Computed values

Q: What does rev-vdW-DF2 give for N in a subsurface interstice of ferromagnetic Ni(111) (2.1 N atoms/nm², most stable site 2.15 to 4.3 Å deep)?
A: The greatest distance moved by a host atom is 0.16 Å and the elastic strain energy stored in the host lattice is 0.41 eV.

Q: What does rev-vdW-DF2 give for F at a subsurface interstitial site of the Co/Si-terminated CoSi₂(110) surface (1.2 F atoms/nm², most stable site 2.15 to 4.3 Å deep)?
A: The greatest distance moved by a host atom is 0.74 Å and the elastic strain energy stored in the host lattice is 2.22 eV.